Calculated properties

The (010) surface of Au2S3 (Fdd2) (7.2 Å thin film) was studied in HSE06@PBE, where its valence band maximum below the vacuum level equals 5.73 eV.
The (100) surface of GeSi5 (Imm2) (slab thickness 7.8 Å, H-passivated) was studied in SCAN, where its valence band maximum below the vacuum level equals 4.92 eV.
Within LDA, the (100) surface of InAl2PAs2 (I-4m2) (4.1 Å thin film) is found to have a valence band maximum below the vacuum level of 5.47 eV.
A sheet of WMoS3Se (Cm) (1 layer) was studied in PBE+D3(BJ) (remark: doubtful), where its valence band maximum below the vacuum level equals 5.84 eV.
Within r²SCAN+rVV10, the (10-10) surface of MgZnSe2 (R-3m) (4.4 Å film) is found to have a valence band maximum below the vacuum level of 4.59 eV.
Within HSE06@PBE, a sheet of In2Ga2S3Te (Cm) (1 layer) is found to have a valence band maximum below the vacuum level of 5.85 eV.
Within PBEsol, the (100) surface of rutile-type SiO2 (8.4 Å thin film) is found to have a valence band maximum below the vacuum level of 8.65 eV. In the lab, SiO2 (amorphous) shows an ionisation energy of 9.4 eV.
A (110) film of BaS (about 11 Å thick, with Ca for the outermost Ba) was studied in HSE06@PBE, where its valence band maximum below the vacuum level equals 5.21 eV.
A sheet of gamma-InSe (R3m) (3 layers) was studied in rev-vdW-DF2, where its valence band maximum below the vacuum level equals 5.66 eV.
Within LDA, the (11-20) surface of Ga2AlN3 (P3m1) (7.9 Å film) is found to have a valence band maximum below the vacuum level of 5.84 eV.
A 2D sheet of In5GaSe6 was studied in PBE+rVV10L (remark: doubtful), where its valence band maximum below the vacuum level equals 5.91 eV.
A (0001) thin film of Ba3GaN3 (slab thickness of about 8 Å, indexed in the ordered cell, Ga atoms nearest the surface replaced with Al) was studied in PBE, where its valence band maximum below the vacuum level equals 2.88 eV.
The (010) surface of GeSc2SeTe3 (Imm2) (8.7 Å thin film) was studied in r2SCAN, where its valence band maximum below the vacuum level equals 4.51 eV.
Within MS2, the (010) surface of ordered Ga0.5Al0.5As (Cm) (6.0 Å thin film) is found to have a valence band maximum below the vacuum level of 5.39 eV.
Within PBE+D3(BJ), a 2D sheet of BiInSe3 (R3m) (2-layer stack) (remark: doubtful) is found to have a valence band maximum below the vacuum level of 5.29 eV.
Within LDA, the (10-10) surface of wurtzite CdTe (P63mc) (4.0 Å film) is found to have a valence band maximum below the vacuum level of 5.52 eV. In the lab, CdTe (F-43m) shows an ionisation energy of 5.8 eV.